Computed values

* Hf3ZrS8 [No. 12], +1.5% biaxial strain in the (100) plane: PBE+D3(BJ) (remark: doubtful) conduction-band effective mass 0.61 mₑ